Task: estimate the r2SCAN result for SnWS2Te2 (#5) (remark: without LO-TO splitting).
Answer: ω_max(Γ) 470 cm^-1

Task: estimate the MACE-MPA-0 (machine-learned potential) result for CaF2-type nickel disilicide (biaxially strained by -1% in the (001) plane) (remark: without LO-TO splitting).
Answer: ω_max(Γ) 279 cm^-1

Q: What does PET-OMAD-S (machine-learned potential) give for AlAsTe2 (#160) (remark: without LO-TO splitting)?
A: The ω_max(Γ) is 248 cm^-1.

Task: estimate the r2SCAN result for ordered Sn0.1Si0.9 (#160) (remark: without LO-TO splitting).
Answer: ω_max(Γ) 504 cm^-1

Task: estimate the PET-MAD-S 1.6 (machine-learned potential) result for IrZrLiGe (#216) (remark: without LO-TO splitting).
Answer: ω_max(Γ) 360 cm^-1

Task: estimate the PET-OMat-S (machine-learned potential) result for AgCs5O2Te (#123) (remark: without LO-TO splitting).
Answer: ω_max(Γ) 484 cm^-1

Q: What does PBEsol give for Rh2SrB2N (#139) (remark: without LO-TO splitting)?
A: The ω_max(Γ) is 1189 cm^-1.

Q: What does PET-OMAD-S (machine-learned potential) give for ordered YTa0.5Nb0.5Se4 (#5) (remark: without LO-TO splitting)?
A: The ω_max(Γ) is 268 cm^-1.

Task: estimate the LDA result for CuNiTe (#216) (P = 15 GPa) (remark: without LO-TO splitting).
Answer: ω_max(Γ) 279 cm^-1

Q: What does r2SCAN give for Pt2Zr3 (#164) (remark: without LO-TO splitting)?
A: The ω_max(Γ) is 181 cm^-1.

Q: What does SevenNet-l3i5 (machine-learned potential) give for Ga7P2N2Sb3 (R3m) (remark: without LO-TO splitting)?
A: The ω_max(Γ) is 565 cm^-1.

Q: What does LDA give for Cu5SbTe2 (#139) (remark: without LO-TO splitting)?
A: The ω_max(Γ) is 206 cm^-1.

Task: estimate the r2SCAN+D3(BJ)-ATM result for RbCdInBr6 (P312) (remark: without LO-TO splitting).
Answer: ω_max(Γ) 188 cm^-1

Q: What does PBEsol give for ordered Al1.5In0.5S3 (#8) (biaxially strained by +2% in the (001) plane) (remark: without LO-TO splitting)?
A: The ω_max(Γ) is 503 cm^-1.

Q: What does PET-OMat-S (machine-learned potential) give for ordered Hg0.5Zn0.5SnSb2 (#82) (strained +3% in shear between [110] and [001]) (remark: without LO-TO splitting)?
A: The ω_max(Γ) is 175 cm^-1.

Q: What does HISS+SOC give for PbCaSO6 (#149) (remark: without LO-TO splitting)?
A: The ω_max(Γ) is 800 cm^-1.

Q: What does rev-vdW-DF2 give for arsenic triselenide (#164) (remark: without LO-TO splitting)?
A: The ω_max(Γ) is 250 cm^-1.

Task: estimate the r2SCAN result for Pt4RuTa (#216) (remark: without LO-TO splitting).
Answer: ω_max(Γ) 311 cm^-1

Task: estimate the rev-vdW-DF2 result for PtSSe (C2/m) (+1.2% biaxial strain in the (100) plane) (remark: without LO-TO splitting).
Answer: ω_max(Γ) 323 cm^-1

Q: What does HSE06 give for CuAu (#221) (remark: without LO-TO splitting)?
A: The ω_max(Γ) is 174 cm^-1.

Q: What does PBEsol give for C3Si7 (#160) (remark: without LO-TO splitting)?
A: The ω_max(Γ) is 886 cm^-1.

Q: What does r2SCAN+D3(BJ)-ATM give for ordered BeCd0.5Zn0.5Te2 (#156) (remark: without LO-TO splitting)?
A: The ω_max(Γ) is 486 cm^-1.

Task: estimate the HSE06 result for Zn3AgKO4 (#8) (remark: without LO-TO splitting).
Answer: ω_max(Γ) 603 cm^-1

Task: estimate the PBEsol result for AlZnAsS (#160) (biaxially strained by +1% in the (10-10) plane) (remark: without LO-TO splitting).
Answer: ω_max(Γ) 396 cm^-1

Task: estimate the PBEsol result for In4ZnAs4S (#160) (keeping the ZnIn4P4S lattice) (remark: without LO-TO splitting).
Answer: ω_max(Γ) 328 cm^-1

Task: estimate the HSE06 result for Ba4O3 (P-43m) (+3.6% biaxial strain in the (111) plane, other dimensions held) (remark: without LO-TO splitting).
Answer: ω_max(Γ) 302 cm^-1

Q: What does PBEsol give for BiAuNa2 (#63) (remark: without LO-TO splitting)?
A: The ω_max(Γ) is 184 cm^-1.

Task: estimate the HSE06 result for hcp Ag (P63/mmc) (+0.75% shear strain between [11-20] and [0001]) (remark: without LO-TO splitting).
Answer: ω_max(Γ) 162 cm^-1

Task: estimate the PET-OMat-S (machine-learned potential) result for ZrTiSi2 (P21/m) (remark: without LO-TO splitting).
Answer: ω_max(Γ) 409 cm^-1

Q: What does PBEsol give for hexagonal actinium oxide (#164) (P = 8 GPa) (remark: without LO-TO splitting)?
A: The ω_max(Γ) is 436 cm^-1.

Task: estimate the HSE06 result for TaNb2C3 (#71) (remark: without LO-TO splitting).
Answer: ω_max(Γ) 647 cm^-1

Q: What does PBEsol give for SnHf2SiO8 (Cmmm) (remark: without LO-TO splitting)?
A: The ω_max(Γ) is 802 cm^-1.